When gaseous Nb(O)H(OiPr)2 (name: hydridodiisopropoxooxoniobium) is calculated with ωB97M-V//ωB97X-D3(BJ), the O(2p) character of the hole left by vertical ionisation is 69 %, the C(2p) character of the hole left by vertical ionisation is 19 %, the H(1s) character of the hole left by vertical ionisation is 8 % and the hole-orbital RMS radius (vertical ionisation) is 2.3 Å.